Task: estimate the rev-vdW-DF2 result for the elementary step cyclo[CH$_2$CH$_2$CH$_2$CHCH]* → cyclo[CH$_2$CH$_2$CHCHCH]* + H* on the Ru(10$\bar{1}$1) surface.
Answer: C-H bond length in the transition state (breaking bond) 1.55 Å, absolute value of the transition-state imaginary frequency, frozen slab 879 cm⁻¹, net charge on the adsorbate at the saddle point (Bader partitioning) -0.35 e and ZPE correction to the forward barrier -0.18 eV